Simulation summary

Crystal  Space group  Method  Remark  Result
Sr2CoO2Cl2  I4/mmm  r2SCAN+U shifted to the HSE06 gap  -  ordinary refractive index at 589 nm 1.91; RI at 589 nm (along c) 1.87
NpLaF6  Imm2  r²SCAN  -  site-projected magnetic moment of Np 3.51 μ_B
SnAg2F7  C2/c  r2SCAN shifted to the HSE06 gap  -  direct absorption onset at α = 10 μm⁻¹ 0.85 eV; ideal solar cell efficiency for a 0.5 μm thick absorber with direct absorption only 19.8 %
Zr6FeBr14  Cmce  r2SCAN+rVV10  -  Fe 3d PDOS per atom integrated over occupied states 6.8; normalized first moment of the occupied Fe 3d projected density of states about the VBM -1.59 eV; Zr 4d PDOS per atom integrated over occupied states 2.8; normalized first moment of the occupied Zr 4d projected density of states about the VBM -2.65 eV; Br 4p PDOS per atom integrated over occupied states 5.3; normalized first moment of the occupied Br 4p projected density of states about the VBM -3.52 eV
CeCaRbBr6  P-31c  r2SCAN+U  -  magnetization M 0.1 μB per atom
C5H10  P21/c  r2SCAN+rVV10  -  compression modulus 10 GPa
ReRb2Br5Cl  I4mm  r2SCAN+rVV10 shifted to the HSE06 gap  -  n(0) 1.96; electronic contribution to the dielectric constant 3.83; optical constant n at 589 nm 2.04; zero-frequency electronic birefringence Δn(0) 0.045; birefringence (λ = 589 nm) 0.065; reciprocal dispersive power 12
Ga4Zn  P4/mmm  r²SCAN  -  imaginary part of the dielectric constant due to interband transitions at 0.5 eV 94; imaginary part of the dielectric constant due to interband transitions at 0.75 eV 72; imaginary part of the dielectric constant due to interband transitions at 1 eV 68; imaginary part of the dielectric constant due to interband transitions at 1.25 eV 55; imaginary part of the dielectric constant due to interband transitions at 1.5 eV 39; imaginary part of the dielectric constant due to interband transitions at 2 eV 27
Mn11ZnO16  C222  r2SCAN+U  -  mean Zn Bader volume 10.9 Å³; mean Mn Bader volume 9.1 Å³; mean O Bader volume 12.7 Å³
AuCaSr2  Cmcm  r²SCAN  -  450 nm reflectance 59 %; 550 nm reflectance 68 %; 633 nm reflectance 68 %; 650 nm reflectance 68 %
AlGaHgTe2Se2  C2  r2SCAN+rVV10 shifted to the HSE06 gap  -  calculated blueshift of the absorption onset from the bandgap 0.27 eV; direct absorption onset at α = 10 μm⁻¹ 2.57 eV; linear absorption coefficient (direct transitions, 589 nm) 3.8 per μm; ideal solar cell efficiency for a 0.5 μm thick absorber with direct absorption only 23.8 %
In2PbNaBr6  R3  r2SCAN+rVV10  -  DOS effective mass m_d* of the conduction band 4.5 m₀; N_c at 300 K 2.4e+20 cm^-3; ΔE to next CB (same spin) 1.81 eV; m_h 1.0 m₀; m*_DOS,h 1.3 m₀; effective valence band density of states (300 K) 3.7e+19 cm^-3
RbCsAs2P  Fmmm  r2SCAN+rVV10  -  m_h* (∥ b) 0.42 m₀; m_h* along c 0.89 m₀; a-axis hole effective mass 0.99 m₀
Co4Ba3Ge4  I-43m  r²SCAN  -  ω_p 1.27 eV; root-mean-square Fermi velocity 1.69 ×10⁵ m/s; figure of merit ρ_0λ 57.2 ×10⁻¹⁶ Ω m²; spin polarization of the current -44 %
Pt6CoTi  P4/mmm  r²SCAN  -  magnetization M 0.4 μB per atom
AmCs2O2Cl4  C2/m  r2SCAN+rVV10  -  site-projected magnetic moment of Am 2.58 μ_B; site-projected magnetic moment of O -0.17 μ_B
Hf4VBi2  I4/mcm  r²SCAN  -  optical dielectric constant (real part, 633 nm) 15; ε″(633 nm) 25
Y3RhPd2InSn2  Amm2  r²SCAN  -  density of states at the Fermi level with spin-orbit coupling 0.48 per eV per atom
Ca2N2At  C2/c  HSE06  -  calculated band gap 0.9 eV
PtPd2Mg  Fm-3m  r²SCAN  -  DOS at the Fermi level 0.38 per eV per atom
CaYRh2Ga  Imm2  r²SCAN  metallic, and in good metals electrons carry most of the heat  bulk modulus divided by modulus of rigidity 2.64; longitudinal sound velocity 4.68 km s⁻¹; v_t 2.35 km s⁻¹; Debye sound velocity v_D 2.63 km s⁻¹; θ_D 288 K; amorphous limit of the lattice thermal conductivity 0.71 W/mK
Pd3Sr2P3  Immm  r²SCAN  -  optical dielectric constant (real part, 633 nm) 1.3; ε″(633 nm) 9.9
BaCuAlGe2  I-4m2  r²SCAN  -  mean imaginary part of the interband dielectric function from 800 to 2500 nm 24
Pt4PdSr2Si3  P-4m2  r²SCAN  -  hyperbolic window width 0.00 eV; mean imaginary part of the interband dielectric function from 800 to 2500 nm 32
GaIn2Sr  Amm2  r²SCAN  -  imaginary part of the dielectric constant due to interband transitions at 0.5 eV 66; imaginary part of the dielectric constant due to interband transitions at 0.75 eV 54; imaginary part of the dielectric constant due to interband transitions at 1 eV 46; imaginary part of the dielectric constant due to interband transitions at 1.25 eV 35; imaginary part of the dielectric constant due to interband transitions at 1.5 eV 26; imaginary part of the dielectric constant due to interband transitions at 2 eV 30
La3PdC  C2/m  r²SCAN  -  DOS at the Fermi level 0.85 per eV per atom
SnNiPt2  I4/mmm  r²SCAN  -  optical dielectric constant (real part, 633 nm) -4.6; ε″(633 nm) 20
C10H14CrN2NaO8  C2/c  r2SCAN+rVV10  -  Cr quadrupolar coupling constant C_Q (absolute value) 8.06 MHz; Cr NQR frequency ν_NQR (highest line) 4.39 MHz; EFG V_zz (N) -7.85 ×10²¹ V/m²; N-site field-gradient asymmetry parameter 0.08; N quadrupolar coupling constant C_Q (absolute value) 3.88 MHz; N NQR frequency ν_NQR (highest line) 2.99 MHz
Ba4SbAsBr2  P2/m  r2SCAN+rVV10  -  cell volume per atom 40 A^3/atom
Ni3CaP2  C2/m  r²SCAN  -  partial DOS of Ca 3d states at E_F per eV and Ca atom 0.27; partial DOS of Ni 3d states at E_F per eV and Ni atom 0.63; partial DOS of P 3p states at E_F per eV and P atom 0.35
Sn2Ba3O7  Cmmm  r2SCAN+rVV10 shifted to the HSE06 gap  -  refractive index along the a axis at 589 nm 2.01; refractive index at 589 nm for light polarized along b 2.02; RI at 589 nm (along c) 2.02
Au3Y4Ge  Pmm2  r²SCAN  -  partial DOS of Y 4d states at E_F per eV and Y atom 0.72; partial DOS of Au 5d states at E_F per eV and Au atom 0.044; partial DOS of Ge 4s states at E_F per eV and Ge atom 0.006; partial DOS of Ge 4p states at E_F per eV and Ge atom 0.27